Simulation summary

When FeGaO6Ru in P-31c, no. 163 is calculated with r²SCAN+U, the average on-site harmonic force constant for iron is 140 N/m, the average on-site harmonic force constant for gallium is 239 N/m, the average on-site harmonic force constant for ruthenium is 551 N/m and the average on-site harmonic force constant for oxygen is 205 N/m.
When NiPTa4 in P4/mcc, no. 124 is calculated with DFT (r2SCAN), the average on-site harmonic force constant for tantalum is 202 N/m, the average on-site harmonic force constant for nickel is 224 N/m and the average on-site harmonic force constant for phosphorus is 204 N/m.
When pyrochlore Ca2O7Ru2 is calculated with DFT (r2SCAN), the average on-site harmonic force constant for calcium is 114 N/m, the average on-site harmonic force constant for ruthenium is 464 N/m and the average on-site harmonic force constant for oxygen is 190 N/m.
When AlBaF6 in R-3m, no. 166 is calculated with DFT (r2SCAN), the average on-site harmonic force constant for barium is 65 N/m, the average on-site harmonic force constant for aluminum is 253 N/m and the average on-site harmonic force constant for fluorine is 103 N/m.
When Ba3Te2O9 in R-3c is calculated with DFT (r2SCAN), the average on-site harmonic force constant for barium is 82 N/m, the average on-site harmonic force constant for tellurium is 749 N/m and the average on-site harmonic force constant for oxygen is 200 N/m.
We ran DFT (r2SCAN) on Ag2BGaS4 in I-4, no. 82 and found that its average on-site harmonic force constant for silver is 48 N/m, its average on-site harmonic force constant for gallium is 175 N/m, its average on-site harmonic force constant for boron is 207 N/m and its average on-site harmonic force constant for sulfur is 174 N/m.
When Ag2F5 in C2/m, no. 12 is calculated with DFT (r2SCAN), the average on-site harmonic force constant for silver is 325 N/m and the average on-site harmonic force constant for fluorine is 109 N/m.
We ran r²SCAN+rVV10 on Br3InPb in P21/m, no. 11 and found that its average on-site harmonic force constant for lead is 60 N/m, its average on-site harmonic force constant for indium is 19 N/m and its average on-site harmonic force constant for bromine is 34 N/m.
We ran DFT (r2SCAN) on CoAuS2 in R-3m and found that its average on-site harmonic force constant for cobalt is 284 N/m, its average on-site harmonic force constant for gold is 112 N/m and its average on-site harmonic force constant for sulfur is 227 N/m.
When LaSbSc in I4/mmm, no. 139 is calculated with r²SCAN+rVV10, the average on-site harmonic force constant for lanthanum is 85 N/m, the average on-site harmonic force constant for scandium is 80 N/m and the average on-site harmonic force constant for antimony is 100 N/m.
We ran r²SCAN+rVV10 on KMnBi in P4/nmm and found that its average on-site harmonic force constant for potassium is 30 N/m, its average on-site harmonic force constant for manganese is 68 N/m and its average on-site harmonic force constant for bismuth is 86 N/m.
We ran r²SCAN+rVV10 on SnGeTe3 in P-31m and found that its average on-site harmonic force constant for tin is 67 N/m, its average on-site harmonic force constant for germanium is 172 N/m and its average on-site harmonic force constant for tellurium is 80 N/m.
We ran r²SCAN+rVV10 on BiSeCl in Pnma and found that its average on-site harmonic force constant for bismuth is 97 N/m, its average on-site harmonic force constant for selenium is 107 N/m and its average on-site harmonic force constant for chlorine is 49 N/m.
When Ba3Al10GeO20 in C2/m is calculated with DFT (r2SCAN), the average on-site harmonic force constant for barium is 106 N/m, the average on-site harmonic force constant for aluminum is 425 N/m, the average on-site harmonic force constant for germanium is 487 N/m and the average on-site harmonic force constant for oxygen is 278 N/m.
We ran DFT (r2SCAN) on GdVO4 (gadolinium vanadate) in P4/nbm, no. 125 and found that its average on-site harmonic force constant for gadolinium is 185 N/m, its average on-site harmonic force constant for vanadium is 685 N/m and its average on-site harmonic force constant for oxygen is 223 N/m.
We ran r²SCAN+rVV10 on C6H6Br3N in P21/m, no. 11 and found that its average on-site harmonic force constant for carbon is 738 N/m, its average on-site harmonic force constant for hydrogen is 233 N/m, its average on-site harmonic force constant for nitrogen is 936 N/m and its average on-site harmonic force constant for bromine is 101 N/m.
We ran DFT (r2SCAN) on B2 AuZn and found that its average on-site harmonic force constant for gold is 66 N/m and its average on-site harmonic force constant for zinc is 70 N/m.
When Li4O5U in I4/m, no. 87 is calculated with DFT (r2SCAN), the average on-site harmonic force constant for lithium is 51 N/m, the average on-site harmonic force constant for uranium is 713 N/m and the average on-site harmonic force constant for oxygen is 163 N/m.
We ran DFT (r2SCAN) on HgS2Zn in Pmc21, no. 26 and found that its average on-site harmonic force constant for mercury is 71 N/m, its average on-site harmonic force constant for zinc is 102 N/m and its average on-site harmonic force constant for sulfur is 131 N/m.
We ran DFT (r2SCAN) on NASICON-type BaO24P6Zr4 and found that its average on-site harmonic force constant for barium is 84 N/m, its average on-site harmonic force constant for zirconium is 398 N/m, its average on-site harmonic force constant for phosphorus is 1015 N/m and its average on-site harmonic force constant for oxygen is 348 N/m.
When AsCdGePSn in P1, no. 1 is calculated with DFT (r2SCAN), the average on-site harmonic force constant for cadmium is 68 N/m, the average on-site harmonic force constant for tin is 142 N/m, the average on-site harmonic force constant for germanium is 137 N/m, the average on-site harmonic force constant for arsenic is 143 N/m and the average on-site harmonic force constant for phosphorus is 140 N/m.
When scheelite-type samarium vanadate is calculated with DFT (r2SCAN), the average on-site harmonic force constant for samarium is 195 N/m, the average on-site harmonic force constant for vanadium is 737 N/m and the average on-site harmonic force constant for oxygen is 231 N/m.
When Zn3MnTe4 in P-43m is calculated with r²SCAN+rVV10, the average on-site harmonic force constant for zinc is 83 N/m, the average on-site harmonic force constant for manganese is 100 N/m and the average on-site harmonic force constant for tellurium is 119 N/m.
When Cr4CuMnSe8 in F-43m, no. 216 is calculated with DFT (r2SCAN), the average on-site harmonic force constant for copper is 69 N/m, the average on-site harmonic force constant for manganese is 120 N/m, the average on-site harmonic force constant for chromium is 150 N/m and the average on-site harmonic force constant for selenium is 127 N/m.